Computed values

a-SiO2 slab with 4.1 surface OH per nm², bis(ethylcyclopentadienyl)ruthenium adsorbed on a full inhibitor layer of HCOOH (bound by HCOOH + OH* → CHO2* + H2O; 4.1 per nm²), less one molecule per cell,, 1.45 nm² periodic slab, gas held at 10 Pa by transition-state theory on ωB97M-V//r2SCAN+rVV10 (remark: not checked against measurements; one patch of a glass that a learned potential made; the slab has a lower form; with estimated vibrations) → log10 of the equilibrium fractional coverage by the intact molecule, ignoring reactions (250 °C) -6.0